First-principles data

cubic Mg7Hf (Fm-3m) by DFT (PBE) -> bulk modulus 45 GPa
MnFePdNi5 (Immm) by MACE-MPA-0 (machine-learned potential) -> bulk modulus 193 GPa